Calculated properties

Compound  Symmetry  Functional  Density of states within about 0.4 eV of the Fermi energy [states/eV per atom]  Frequency of the highest optical mode at Γ in the computed cell [1/cm]  Mixing energy relative to Cu$_{5}$Au and Cu$_{5}$Ag in the Cmmm structure [meV/atom]
Cu10AgAu  C2/m  r²SCAN  0.292  243.1  -0.855